Computed values

hybrid DFT (HSE06) run on V2ZnN [P63/mmc, No. 194], neutral antisite N on the Zn sublattice, 32 atoms per supercell, pure elements as reference (remark: doubtful: it includes the strain energy of another functional's geometry) finished: E_form = 1.62 eV
r2SCAN+rVV10 run on In3Al2P4Sb [Cm, No. 8], neutral missing Al atom (next to 1 P and 3 Sb), 30 atoms per supercell, pure elements as reference finished: E_form = 2.81 eV